GGA-PBEsol predicts that MnPt7Si2 [I4/mmm] (remark: not the ground state) has a transverse acoustic velocity vT in polycrystalline form of 2.249 km s⁻¹ and a Debye temperature from elastic constants of 304.8 K. PET-OMat-S (machine-learned potential) gives CuCd₂GaTeS₃ [Cm] a transverse acoustic velocity vT in polycrystalline form of 2.122 km s⁻¹ and a Debye temperature from elastic constants of 243.3 K.